Task: estimate the r2SCAN-L result for Zr$_4$CN$_3$ [Pmmm, orthorhombic].
Answer: cell volume per atom 12.3 Å³/atom

Task: estimate the optB88-vdW result for GaLuK$_2$O$_4$ [P2/m, monoclinic].
Answer: cell volume per atom 14.1 Å³/atom

Q: What does r2SCAN meta-GGA give for VMnF$_6$ [R$\bar{3}$, rhombohedral]?
A: The cell volume per atom is 12.5 Å³/atom.

Q: What does DFT (PBEsol) give for Nb$_5$Ta$_2$ [I4/mmm, tetragonal]?
A: The cell volume per atom is 17.5 Å³/atom.

Task: estimate the MACE-MPA-0 (machine-learned potential) result for AlGaAg$_2$Se$_4$ [I$\bar{4}$2m, tetragonal].
Answer: cell volume per atom 25.5 Å³/atom

Task: estimate the r2SCAN meta-GGA result for MnAl2 [P4/mmm].
Answer: cell volume per atom 16.3 Å³/atom

Q: What does DFT-LDA give for Al$_9$Y$_2$La [R$\bar{3}$m, rhombohedral]?
A: The cell volume per atom is 19.2 Å³/atom.

Task: estimate the HSE06 hybrid DFT result for Ga$_4$V$_2$Ca [I4/mmm, tetragonal].
Answer: cell volume per atom 16.3 Å³/atom

Task: estimate the DFT (PBEsol) result for BaAl2SiSe6 [P1] (-1.2% biaxial strain in the (010) plane).
Answer: cell volume per atom 25.3 Å³/atom

Task: estimate the r2SCAN meta-GGA result for YScB4 [Pmma] (2 + 2 superlattice).
Answer: cell volume per atom 11.1 Å³/atom

Q: What does SevenNet-0 (machine-learned potential) give for K3Au2I [P4/mmm]?
A: The cell volume per atom is 35.5 Å³/atom.

Task: estimate the optPBE-vdW result for Sc$_2$Cu$_2$STe$_3$ [C2, monoclinic].
Answer: cell volume per atom 23.9 Å³/atom